{"formula": "2H-TaS2", "sg": "P63/mmc, hexagonal", "case": "freestanding sheet, 4-layer", "xc": "MS2", "density of states within about 0.2 eV of the Fermi energy [states/eV per atom]": 0.735}
{"formula": "NbMoSe4", "sg": "P-6m2, hexagonal", "case": "Mo_{Nb}× defect, 24-atom cell, μi = μi(pure element)", "xc": "r2SCAN+D3(BJ)", "energy of formation [eV]": 0.60}
{"formula": "LaRh2B2C(100) surface", "sg": "I4/mmm, tetragonal", "case": "5.8 Å thick film", "xc": "r2SCAN meta-GGA", "density of states within about 0.2 eV of the Fermi energy [states/eV per atom]": 0.356}
{"formula": "TiTaS2", "sg": "Imm2", "xc": "DFT (PBEsol)", "calculated electronic band gap [eV]": 0.00}
{"formula": "Ga2SeS", "sg": "P63mc", "case": "sheet, 1 layer", "xc": "DFT-LDA", "conduction-band effective mass [m_e]": 0.18}
{"formula": "PbCdS2(100) surface", "sg": "Pmn21, orthorhombic", "case": "3.9 Å thick film", "xc": "HSE06 hybrid DFT", "VBM depth below vacuum [eV]": 5.58}
{"formula": "PtPdGe2(010) surface", "sg": "Pmc21, orthorhombic", "case": "12.3 Å thick film", "xc": "r2SCAN meta-GGA", "remark": "doubtful: it includes the strain energy of another functional's geometry", "surface energy σ [J m⁻²]": 1.72}
{"formula": "ordered Mg0.25Zn0.75O", "sg": "Pm, monoclinic", "case": "Zn_{Mg}× defect, 32-atom cell, μi = μi(pure element)", "xc": "DFT (PBEsol)", "energy of formation [eV]": 2.47}
{"formula": "ordered MnSi0.5Ge0.5(100) surface", "sg": "P21, monoclinic", "case": "4.6 Å thick film", "xc": "DFT (PBE)", "density of states within about 0.2 eV of the Fermi energy [states/eV per atom]": 0.655, "spin polarisation in the vicinity of the Fermi level [%]": -18.01, "maximum site-projected spin moment [μB]": 2.750}
{"formula": "ordered W0.5Mo0.5Se1.75Te0.25", "sg": "Pm, monoclinic", "case": "freestanding sheet, 1-layer", "xc": "DFT-LDA", "remark": "doubtful", "electron affinity [eV]": 4.04}
{"formula": "ordered Ga0.2Al0.8P0.4Sb0.6(11-20) surface", "sg": "R3m, rhombohedral", "case": "6.2 Å thick film", "xc": "DFT (PBEsol)", "remark": "doubtful: the gap is so narrow that the bands may be crossed or inverted", "calculated Eg (direct) [eV]": 0.019}
{"formula": "NbCoTe2", "sg": "P21/c", "case": "sheet, 1 layer", "xc": "r2SCAN meta-GGA", "electron work function [eV]": 4.50}
{"formula": "SnSSe", "sg": "Cm, monoclinic", "case": "freestanding sheet, 1-layer", "xc": "PBE+D3", "calculated Eg (direct) [eV]": 0.924}
{"formula": "OsSe2", "sg": "Pa-3", "case": "(001) surface, 11.9 Å film", "xc": "DFT (PBEsol)", "surface energy σ [J m⁻²]": 1.38}
{"formula": "TaW6(001) surface", "sg": "C2/m, monoclinic", "case": "7.0 Å thick film", "xc": "DFT (PBEsol)", "surface energy σ [J m⁻²]": 4.10}
{"formula": "NbTe4", "sg": "P4/mcc", "experiment": "band gap 0 eV (metallic, no gap)", "xc": "HSE06 hybrid DFT", "calculated electronic band gap [eV]": 0.00}